First-principles data

crystal	space group	case	method	result
PdSn₂	Fm3̄m	wavelength: 633, thickness: 10	DFT (r2SCAN)	minimum plasma energy over polarizations 6.67 eV; reflectivity R(λ = 633 nm) 64 %; LSPR quality factor −ε′/ε″ (λ = 633 nm) 0.17; CIE 1976 lightness (L*) 86; color coordinate a* -3; CIELAB yellow-blue coordinate b* 3
Ge₂ClF₇	Cm	-	r2SCAN+D4	volume 17.4 A^3/atom
Mg₂Zr₇Pt	P4mm	-	DFT (r2SCAN)	mass per unit volume 6.64 g/cm^3; ΔE vs. competing phases 72 meV atom⁻¹; atomisation energy per atom 5.09 eV/atom; density of states at the Fermi energy 0.90 per eV per atom
VO	Amm2	-	DFT (r2SCAN)	largest atomic magnetic moment 2.01 μ_B; μ_0M_s 0.00 T; lowest energy among non-FM spin configurations, referenced to FM -478 meV per magnetic atom